Calculated properties

Within RPBE, interstitial N at the (211) twin boundary in θ-CuAl2 (one solute atom per 0.74 nm²) (remark: not checked against measurements) is found to have an interstitial segregation energy from bulk CuAl₂ at the lowest-energy segregation site (negative if exothermic) of -0.24 eV.
interstitial F at the coincidence interface of Al-terminated θ-CuAl2(001) with TiN(001) (one solute atom per 0.72 nm², matched at 1:4 surface cells, rotated by 0°, TiN strained by 0.3% and 0.3%) was studied in RPBE (remark: not checked against measurements; an idealized interface, with no sites tried inside the TiN), where its interstitial segregation energy from bulk CuAl₂ at the lowest-energy segregation site (negative if exothermic) equals -0.79 eV.
Within RPBE, interstitial O at the coincidence interface of Al-terminated θ-CuAl2(001) with Ti(0001) (one solute atom per 1.08 nm², matched at 3:15 surface cells, rotated by 15°, Ti strained by 0.1% and -3.6%) (remark: not checked against measurements; an idealized interface, with no sites tried inside the Ti; the partner has distorted; the interface was relaxed in a higher electronic state) is found to have an interstitial segregation energy from bulk CuAl₂ at the lowest-energy segregation site (negative if exothermic) of -1.21 eV.